r2SCAN run on LaAl(CN2)3 (R3c, no. 161) finished: K0 = 70 GPa